DFT results

[r2SCAN+SOC] HfCo2Si2 (space group I4/mmm), Sb_Si center, 1 out of 10 (remark: doubtful: it includes the strain energy of another functional's geometry): substitution energy = 2.50 eV
[r2SCAN+rVV10] MoNb2Se2Te4 (space group P3m1), Cl_Se center (site 1 of 2), 1 out of 8 (remark: doubtful: the cells may differ in a second way, such as a distortion that only some of them made, so their differences needn't come from the stated change): substitution energy = 0.34 eV
[MS-PBEl] GaIn3Mg4Ba2 (space group C222), Au_In center (4-fold site), 1 out of 9 (remark: doubtful: it includes the strain energy of another functional's geometry): substitution energy = -0.89 eV
[PET-OMat-S (machine-learned potential)] AgPd6Sb (space group P4/mmm), Cd_Ag center, 1 out of 4: substitution energy = -0.89 eV
[PBEsol] L12 Pd3Fe, Pt_Fe center, 1 out of 8 (remark: doubtful): substitution energy = 0.10 eV
[vdW-DF3-opt1] Ga5P3Se3 (space group Pm), Te_Se center (2-fold site), 1 out of 9 (remark: doubtful: it includes the strain energy of another functional's geometry): substitution energy = 0.66 eV
[PBEsol] IrRhB2O6 (space group R-3), Pt_Ir center, 1 out of 4: substitution energy = 1.32 eV
[HSE06] Ti2InN (space group P63/mmc), Cd substituting for In, 1 in 8: substitution energy = 0.20 eV